Simulation summary

DFT-PBE gives the (110) face of SiO<sub>2</sub> [I-4] (12.5-Å-thick slab) an ionization energy of 8.09 eV. Experimentally, SiO2 (amorphous) has an ionisation energy of 9.4 eV.